Simulation summary

## cubic Re2U (space group Fd-3m, No. 227)
PBEsol results
formation energy per atom: 0.15 eV per atom

## orthorhombic Co (space group Cmcm, No. 63), ferromagnetically ordered
HSE12 results
total magnetic moment per atom: 1.99 Bohr magnetons per atom
measured: Co (hexagonal, P63/mmc): saturation moment per atom 1.715 μB (near 0 K)